DFT results

MgZnSe2 in I-42d, (110) surface, 4.1 Å film / DFT (r2SCAN) / electron affinity: 3.1 eV
BaHfWN4 in P21/m, (110) surface, 7.9 Å film / HSE12 / electron affinity: 1.3 eV
Cs2Li3I5 in C2/m, (010) slab, 4.7 Å thick film / hybrid DFT (HSE06) / electron affinity: 1.8 eV
Na2PdH6 in Fm-3m, (111) slab, 8.3 Å thick film / WC / electron affinity: 2.4 eV
Pb4SSeTe2 in C2/m, (010) slab, 8.8 Å thick film / DFT (r2SCAN) / electron affinity: 3.5 eV
MoO2Cl2, O-site H (site 2 of 2) in a sheet, substituted fraction x = 1/8 / DFT (r2SCAN) / electron affinity: 6.1 eV
Y2O2BrI in P4mm, 2D sheet, 1-layer / rVV10 (remark: doubtful) / electron affinity: 3.0 eV
chalcopyrite GaAlAs2, (110) slab, 18.0 Å thick film / DFT (r2SCAN) / electron affinity: 4.1 eV
InMnGaF6 in P312, (11-20) slab, 8.1 Å thick film / DFT (r2SCAN) / electron affinity: 2.7 eV
In2AlAs2Sb in Cm, (010) slab, 10.8 Å thick film / HSE12 / electron affinity: 3.8 eV
CuGaTe2, film with its surfaces parallel to the (110) planes, ~8 Å thick / DFT (LDA) / electron affinity: 4.0 eV
HgPF6Br, 2D sheet / DFT (r2SCAN) (remark: doubtful) / electron affinity: 7.3 eV
CsAuSe3 in C2/c, (110) slab, 11.0 Å thick film / hybrid DFT (HSE06) / electron affinity: 3.2 eV
Bi5SbS2Te7 in Cm, 2D sheet, 1-layer / HISS / electron affinity: 4.4 eV
RbO4Br in Pnma, (100) slab, 9.4 Å thick film / hybrid DFT (HSE06) / electron affinity: 2.5 eV
CdSiSb2 in I-42d, (110) surface, 4.5 Å film / TASK / electron affinity: 4.2 eV
Pb3Sn2SSe4 in I4/mmm, (100) slab, 8.5 Å thick film / optB88-vdW / electron affinity: 3.7 eV
In3Ga2As2Sb3 in I-4m2, (100) surface, 8.7 Å film / DFT (r2SCAN) / electron affinity: 4.1 eV
KGdPdO3 in C2/m, (100) slab, 12.5 Å thick film / DFT (PBEsol) / electron affinity: 2.7 eV
IrBiO4 in P2_1/c, (001) slab, 3.7 Å thick film / DFT (PBEsol) / electron affinity: 4.8 eV
Li2TlAsS4 in I-42m, (100) slab, 16.5 Å thick film / rev-vdW-DF2 / electron affinity: 4.5 eV
PdF4, film with its surfaces parallel to the (100) planes, approx. thickness 12 Å, Cl instead of the outermost F / DFT (PBEsol) / electron affinity: 7.8 eV
RbK2Bi in P-6m2, (11-20) surface, 6.2 Å film / HISS+SOC / electron affinity: 1.8 eV
Sn2GeSi in Ama2, (010) surface, 12.1 Å film, hydrogen-capped / DFT (PBEsol) / electron affinity: 4.2 eV
InSb5Se4Te5 in Cm, 2D sheet, 2 layers thick / DFT (LDA) (remark: doubtful) / electron affinity: 4.5 eV
KNaZnSe2, film with its surfaces parallel to the (001) planes, thickness ≈ 8 Å, indices referred to the ordered cell, S substituted for the outermost Se / DFT (PBEsol) / electron affinity: 2.5 eV
MgTl2SiSe4 in I-42m, (100) slab, 11.9 Å thick film / DFT (r2SCAN) / electron affinity: 4.9 eV
NaAsS2 in C2/c, (001) slab, 5.5 Å thick film / HSE12 / electron affinity: 3.6 eV
PbSnSe2 in R-3m, (11-20) slab, 4.3 Å thick film / hybrid DFT (HSE06) / electron affinity: 3.2 eV
FrNa2SbS4 in I-42m, (100) slab, 7.3 Å thick film / HISS / electron affinity: 2.9 eV
BeCdSSe in P3m1, (11-20) slab, 9.5 Å thick film / PBEsol+D3(BJ) / electron affinity: 3.7 eV
Zn3SSeTe in Imm2, (100) slab, 4.0 Å thick film / HSE06@PBE / electron affinity: 3.0 eV